DFT results

r²SCAN+rVV10 gives a freestanding (110)-oriented tetragonal Hf0.5Zr0.5O2 (P42/nmc) thin film with a thickness of 4 cation layers (indexed on a 3.6 × 3.6 × 5.2 Å cell, Hf and Zr in alternate planes, in-plane lattice relaxed, with areas as cut, bare, held to its symmetry) (remark: not checked against measurements; keeps its phase only while its symmetry is held) a lower principal in-plane strain from the bulk's lattice (positive if tensile) of -2.35 %, a higher principal in-plane strain from the bulk's lattice (positive if tensile) of -1.58 % and an energy gained by relaxing the in-plane lattice of 34.9 meV per cation. r²SCAN+rVV10 predicts that a Pca2_1 ZrO2 (110) slab in vacuum (8 cation layers) (clean slab with relaxed in-plane lattice vectors, areas from the initial (as-cut) cell, polar axis along [001]) (remark: not checked against measurements) has a lower principal in-plane strain from the bulk's lattice (positive if tensile) of -0.63 %, a higher principal in-plane strain from the bulk's lattice (positive if tensile) of 1.15 % and an energy gained by relaxing the in-plane lattice of 4.8 meV per cation. r²SCAN+rVV10 gives a free-standing (001) film of 6 cation layers cut from tetragonal (P42/nmc) HfO2 (indexed on a 3.6 × 3.6 × 5.2 Å cell, in-plane lattice relaxed, with areas as cut, bare) (remark: not checked against measurements; the film left that phase as it relaxed, and what it became depends on the search) a lower principal in-plane strain from the bulk's lattice (positive if tensile) of -6.49 %, a higher principal in-plane strain from the bulk's lattice (positive if tensile) of 7.50 % and an energy gained by relaxing the in-plane lattice of 147.8 meV per cation.